DFT results

an extra Co atom in amorphous MgSiO3 (charge 0, mean over cells' lowest sites) was studied in r²SCAN (remark: a learned potential made the glass), where its net Bader charge of Co equals 0.23 e and its total magnetization equals 2 μB.
Within r²SCAN on r²SCAN+rVV10 geometries, a surface Co atom (bonded to H and 9 Co; level with the adsorbate-free surface's top heavy atom; one of 2 alike) beside the adsorbed product of the step GeH4 → GeH3* + H* on bare Co(0001) (coverage 1.19 per nm²) (remark: the product may have lower forms) is found to have a Bader charge on Co in the ground state of 0.06 e, an atoms-in-molecules (AIM) charge on Co with the core vacancy present and its charge counted of -0.05 e, an on-site spin magnetic moment μs of Co (ground state, no core hole) of 1.80 μB and a Co atomic spin moment (core-hole state) of 0.47 μB.
Within r²SCAN, Co migration by the vacancy mechanism in IrO2 (P42/mnm) (on Ir's site, paired with a vacancy of Ir) is found to have a Bader charge on Co at the saddle point of 1.58 e, a μ(Co) at the transition state of 2.73 μB, a transition-state relaxation volume of -1.6 Å3 and a shortest Co-O interatomic distance at the saddle point of 1.89 angstrom.